1. interstitial hydrogen in low-density amorphous InGaZnO4 (4.75 g/cm³): DFT-HSE06 (remark: a learned potential made the glass; not checked against measurements; in r2SCAN it would probably ionise first at some sites; a larger cell would probably lower r2SCAN's barrier at some sites) site-to-site spread (SD) of the lowest single-jump barrier, metal-site H to OH, q = -1 0.35 eV